First-principles data

Within HSE06@PBE, Al4 As5 Ga2 P1 (space group P3m1, no. 156) is found to have a theoretical widest gap near the Fermi level of 1.909 eV and a theoretical gap between filled and empty levels of 1.909 eV. Hf1 O3 Sr1 (space group Imma, no. 74) was studied in HSE06@PBE, where its theoretical widest gap near the Fermi level equals 5.772 eV and its theoretical gap between filled and empty levels equals 5.772 eV. As measured, Hf1 O3 Sr1 (cubic perovskite, Pm-3m) has a band gap of 6.1 eV.